Calculated properties

[DFT-r2SCAN] Al1 Ga1 N2 (No. 122): electrons per atom (filled shells, Ga 4s) = 0.7, band centre from the valence band top (filled shells, Ga 4s) = -6.88 eV, electrons per atom (filled shells, Ga 4p) = 0.9, band centre from the valence band top (filled shells, Ga 4p) = -2.86 eV, electrons per atom (filled shells, Al 3p) = 0.8, band centre from the valence band top (filled shells, Al 3p) = -3.00 eV
[DFT-r2SCAN] Ge1 La1 Sn1 (No. 63): electrons per atom (filled shells, Sn 5p) = 2.6, band centre from the Fermi level (filled shells, Sn 5p) = -2.16 eV, electrons per atom (filled shells, Ge 4s) = 1.4, band centre from the Fermi level (filled shells, Ge 4s) = -8.04 eV, electrons per atom (filled shells, Ge 4p) = 2.7, band centre from the Fermi level (filled shells, Ge 4p) = -2.21 eV
[DFT-r2SCAN] La2Si3O9 (P63/m): electrons per atom (filled shells, O 2p) = 5.0, band centre from the valence band top (filled shells, O 2p) = -2.27 eV
[r²SCAN+rVV10] BCl₃ (boron trichloride) (No. 176): electrons per atom (filled shells, B 2p) = 2.1, electrons per atom (filled shells, Cl 3p) = 5.2, band centre from the valence band top (filled shells, Cl 3p) = -1.88 eV
[DFT-r2SCAN] Fe2 Ti1 Zr1 (No. 225): electrons per atom (filled shells, Zr 4d) = 3.3, band centre from the Fermi level (filled shells, Zr 4d) = -2.21 eV, electrons per atom (filled shells, Ti 3d) = 2.9, band centre from the Fermi level (filled shells, Ti 3d) = -1.69 eV, electrons per atom (filled shells, Fe 3d) = 6.8, band centre from the Fermi level (filled shells, Fe 3d) = -1.98 eV
[r²SCAN+rVV10] Ba2 In1 Se5 Sm1 (No. 36): electrons per atom (filled shells, Se 4p) = 4.9, band centre from the valence band top (filled shells, Se 4p) = -1.55 eV
[DFT-r2SCAN] Zn3MnS4 (Pmn21): electrons per atom (filled shells, Zn 3d) = 10, band centre from the valence band top (filled shells, Zn 3d) = -6.33 eV, electrons per atom (filled shells, Mn 3d) = 5.3, band centre from the valence band top (filled shells, Mn 3d) = -2.34 eV, electrons per atom (filled shells, S 3p) = 5.2, band centre from the valence band top (filled shells, S 3p) = -2.69 eV
[DFT-r2SCAN] Ga2 Pd1 V1 (No. 123): electrons per atom (filled shells, Ga 4p) = 2.3, band centre from the Fermi level (filled shells, Ga 4p) = -3.98 eV
[r²SCAN+rVV10] Br1 I5 K6 (No. 12): electrons per atom (filled shells, K 3p) = 6.0, band centre from the valence band top (filled shells, K 3p) = -12.22 eV, electrons per atom (filled shells, I 5p) = 5.7, band centre from the valence band top (filled shells, I 5p) = -0.56 eV, electrons per atom (filled shells, Br 4p) = 5.8, band centre from the valence band top (filled shells, Br 4p) = -1.10 eV
[DFT-r2SCAN] In3 Mg8 (No. 2): electrons per atom (filled shells, In 5s) = 1.6, band centre from the Fermi level (filled shells, In 5s) = -6.01 eV, electrons per atom (filled shells, In 5p) = 3.9, band centre from the Fermi level (filled shells, In 5p) = -2.53 eV
[DFT-r2SCAN] Ca2 Ga1 In3 Zn4 (No. 115): electrons per atom (filled shells, Ga 4s) = 1.4, band centre from the Fermi level (filled shells, Ga 4s) = -6.05 eV, electrons per atom (filled shells, Ga 4p) = 2.8, band centre from the Fermi level (filled shells, Ga 4p) = -2.86 eV
[DFT-r2SCAN] Ta4WGeB2 (I4/mcm): electrons per atom (filled shells, Ta 5d) = 4.0, band centre from the Fermi level (filled shells, Ta 5d) = -3.06 eV, electrons per atom (filled shells, W 5d) = 4.9, band centre from the Fermi level (filled shells, W 5d) = -3.33 eV, electrons per atom (filled shells, Ge 4s) = 1.2, band centre from the Fermi level (filled shells, Ge 4s) = -10.41 eV